DFT results

| Crystal | Space group | Case | Method | Remark | Mean distance from O to 3 Ga neighbours (for the defect's O, 64-site cell, one k-point) [Å] |
|---|---|---|---|---|---|
| zinc-blende GaAs | F-43m | Ga on As's site next to O on As's site, charge +1, C1 symmetry | RPBE at r²SCAN's lattice | the ground state's spin is unsure; the cell may be too small | 2.017 |